MgZr2N3 (Pnma) by DFT (PBEsol) => lowest ω$_{opt}$(Γ) (< 0 if imaginary) 118.0 1/cm
Ca$_{4}$PtAu intermetallic (P4/mmm) by DFT (PBEsol) => lowest ω$_{opt}$(Γ) (< 0 if imaginary) 65.80 1/cm
Sr$_{2}$BiI (strontium bismuth iodide) (R$\bar{3}$m) by DFT (PBEsol) => lowest ω$_{opt}$(Γ) (< 0 if imaginary) 49.26 1/cm
CaMgPt$_{2}$Al intermetallic (I$\bar{4}$m2) by DFT (PBEsol) => lowest ω$_{opt}$(Γ) (< 0 if imaginary) 94.29 1/cm
Hg$_{3}$STe$_{2}$ (I$\bar{4}$m2) by PET-OMat-S (machine-learned potential) => lowest ω$_{opt}$(Γ) (< 0 if imaginary) 16.44 1/cm
Cs$_{2}$TlAs (cesium thallium arsenide) (P2$_{1}$/m) by DFT (PBEsol) => lowest ω$_{opt}$(Γ) (< 0 if imaginary) 31.28 1/cm
SrMgPdSi$_{2}$ (strontium magnesium palladium silicide) (I$\bar{4}$m2) by DFT (PBEsol) => lowest ω$_{opt}$(Γ) (< 0 if imaginary) 113.0 1/cm
Co5Cu2 (R-3m) by MEAM (force field) => lowest ω$_{opt}$(Γ) (< 0 if imaginary) 55.61 1/cm